First-principles data

- t-hafnium dioxide: MACE-MPA-0 (machine-learned potential) E − E_fluorite -26.18 meV atom⁻¹
- anatase-type zirconium oxide in I4_1/amd: WC (remark: doubtful: it includes the strain energy of another functional's geometry) E − E_fluorite 7.54 meV atom⁻¹